Simulation summary

[ωB97M-V//ωB97X-D3(BJ)] gaseous AsCl2(NiPr2), name: dichloro(diisopropylamino)arsine: As 4p weight in the excess-electron MO of the relaxed anion = 73 %, Cl 3p weight in the excess-electron MO of the relaxed anion = 21 %, √⟨r²⟩ of the excess-electron orbital at the anion's equilibrium structure = 1.9 Å